Simulation summary

## MoWCo3Pt4 (Cm)
PET-OMat-S (machine-learned potential) results
formation energy: -0.18 eV atom⁻¹

## In2PAs (Pmn2_1)
DFT-r2SCAN results
formation energy: -0.38 eV atom⁻¹